Co₄Pt₅Zn (P4/mmm, #123), (110) facet, 3.8 Å film by HSE06 (remark: doubtful: the run may have ended in a false, metastable or unconverged electronic or spin state) -> work function Φ 4.97 eV
Mg₃AuAg₂, (101)-cut slab, about 9 Å thick ({310} on the underlying cubic axes), with Li for the outermost Ag by HSE06 -> work function Φ 3.04 eV
Hf5Co4Pd (P4/mmm), (110) surface, 8.8 Å film by r2SCAN+rVV10 -> work function Φ 4.11 eV
Mg₅Bi (R32, #155), (101̄0) facet, 6.4 Å film by r2SCAN+D3(BJ)-ATM -> work function Φ 3.45 eV
Mg₃Sc₃CuGe₂ (P6̄2m, #189), (101̄0) facet, 18.1 Å film by vdW-DF3-opt2 -> work function Φ 3.49 eV
Hf₂Co₂In (P4/mbm, #127), (100) facet, 10.6 Å film by r2SCAN -> work function Φ 3.65 eV
La₂PdAgGe₂ (P6̄m2, #187), (112̄0) facet, 11.0 Å film by PBEsol -> work function Φ 3.91 eV
μ-W₆Fe₇, (101̄1) facet, 8.0 Å film by r2SCAN (remark: doubtful) -> work function Φ 4.45 eV
Ti₃Ru₂Au (P4/mmm, #123), (101) facet, 11.6 Å film by vdW-DF2 -> work function Φ 4.20 eV
TiMnSb (P4/nmm, #129), (001) facet, 18.1 Å film by GAM -> work function Φ 3.44 eV
Pd₃Ge (Pnma, #62), (010) facet, 7.8 Å film by HSE06 -> work function Φ 4.33 eV
MoCr (Fd3̄m, #227), (111) facet, 13.8 Å film by WC -> work function Φ 4.01 eV
BaY3Ru (P63/mmc), (10-10) surface, 13.4 Å film by r2SCAN -> work function Φ 2.69 eV
BaMgAuAg (R3m, #160), (112̄0) facet, 4.7 Å film by LDA (remark: doubtful) -> work function Φ 2.92 eV
Zr₂Ge, (100)-cut slab, about 10 Å thick, with Sc for the outermost Zr by PBEsol -> work function Φ 3.38 eV
MgSc₂Se (R3̄m, #166), (112̄0) facet, 7.2 Å film by LDA -> work function Φ 3.43 eV
SrIn5 (P6/mmm), (10-10) surface, 17.9 Å film by r2SCAN -> work function Φ 4.05 eV
MoPtNi₂ (I4/mmm, #139), (100) facet, 3.7 Å film by r2SCAN -> work function Φ 5.06 eV
Co2ZnSi (Fm-3m), (110) surface, 7.9 Å film by vdW-DF-cx -> work function Φ 4.85 eV
RuPt₃, (110)-cut slab, about 10 Å thick ({100} on the underlying cubic axes) by PBEsol -> work function Φ 5.57 eV
PdPtGe (P4/nmm), (100) surface, 7.7 Å film by MS-B86bl -> work function Φ 4.63 eV
Fe₂Co₂Ge (R3̄m, #166), (0001) facet, 4.1 Å film by PBEsol -> work function Φ 4.03 eV
Na₂Li₂IrO₄ (C2/m, #12), (001) facet, 6.0 Å film by r2SCAN+rVV10 -> work function Φ 2.64 eV
Co₂Al (Cmmm, #65), (100) facet, 8.0 Å film by optB88-vdW -> work function Φ 4.81 eV